DFT results

At the r2SCAN+rVV10 level, Rb3I2Br (space group Immm, #71) shows a me* (DOS) of 0.35 m_e, an effective conduction band density of states (300 K) of 5.3e+18 per cm³, an energy difference between the first and second conduction bands of 1.54 eV, an effective mass of holes of 2.4 m_e, a density of states effective mass of holes of 2.8 m_e and an effective density of states at the valence band edge at 300 K of 1.2e+20 per cm³.
At the DFT-r2SCAN level, NbVIr2Sn2 (space group Pm, #6) shows a me* (DOS) of 0.54 m_e, an effective conduction band density of states (300 K) of 1e+19 per cm³, an energy difference between the first and second conduction bands of 0.06 eV, an effective mass of holes of 0.90 m_e, a density of states effective mass of holes of 1.4 m_e and an effective density of states at the valence band edge at 300 K of 4e+19 per cm³.